Calculated properties

According to DFT-PBEsol, rhombohedral Li2PdCu2 in R-3m has a volumetric mass density of 6.47 g/cm³ and a DOS at the Fermi level of 0.33 per eV per atom.
At the DFT-PBEsol level, MgAuIn in F-43m shows a volumetric mass density of 8.41 g/cm³ and a DOS at the Fermi level of 0.39 per eV per atom.
According to DFT-PBEsol, RbK4BH4 in I-4m2 has a volumetric mass density of 1.15 g/cm³ and a DOS at the Fermi level of 0.34 per eV per atom.
According to DFT-r2SCAN, orthorhombic BaPt2O4 in Pnma has a volumetric mass density of 8.86 g/cm³, an energy relative to competing phases of 37 meV per atom and an E_coh of 4.89 eV per atom.
According to r2SCAN+U, trigonal SrNiCo2O6 in P-31m has a volumetric mass density of 4.98 g/cm³ and an energy relative to competing phases of 13 meV per atom.
At the DFT-r2SCAN level, tetragonal Sc3TcAg2 in P4/mmm shows a volumetric mass density of 6.59 g/cm³, an energy relative to competing phases of 19 meV per atom, an E_coh of 4.29 eV per atom and a DOS at the Fermi level of 0.86 per eV per atom.
At the DFT-PBEsol level, rhombohedral LiCdInS2 in R3m shows a volumetric mass density of 4.63 g/cm³.
According to DFT-PBE, tetragonal Ba2Ag3Ge5 in P-4m2 has a volumetric mass density of 6.75 g/cm³, an energy relative to competing phases of 21 meV per atom, an E_coh of 3.33 eV per atom and a DOS at the Fermi level of 0.35 per eV per atom.
At the r2SCAN+rVV10 level, orthorhombic TiBF in Cmcm shows a volumetric mass density of 3.97 g/cm³, an energy relative to competing phases of 287 meV per atom, an E_coh of 5.96 eV per atom and a DOS at the Fermi level of 0.16 per eV per atom.
At the rev-vdW-DF2 level, orthorhombic Ca2CuO3 in Immm shows a volumetric mass density of 4.26 g/cm³. In experiments on it, the density is 4.28 g/cm³ (single crystal, directly measured density).
At the r2SCAN+rVV10 level, hexagonal BiRe3O12 in P63/m shows a volumetric mass density of 6.35 g/cm³, an energy relative to competing phases of -64 meV per atom and an E_coh of 5.49 eV per atom.
At the DFT-r2SCAN level, cubic NaSr4B3N6 in Im-3m shows a volumetric mass density of 3.80 g/cm³, an energy relative to competing phases of -60 meV per atom and an E_coh of 5.22 eV per atom. As measured, NaSr4B3N6 (Im-3m) has a density of 3.754 g/cm³ (cubic, calculated from X-ray cell).